Computed values

RuAl [No. 221], [1-11] step on the (110) surface, no reconstruction, monolayer-high, from the (5 4 -1) vicinal surface with 10.9 Å wide terraces by GGA-PBEsol -> lowering of the step energy by relaxation (per period) 190 meV, number of missing neighbours per period (within 3.09 Å, beyond the terraces') 4, step period 5.16 Å, step height 2.11 Å